U-Ni-In compound U₂Ni₂In (#127) / r2SCAN meta-GGA / electronic DOS in a window of about ±0.2 eV centered on the Fermi energy 1.333 states/eV per atom / DOS spin polarization near EF 39.72 % / largest local spin magnetic moment μ_spin 2.007 μ_B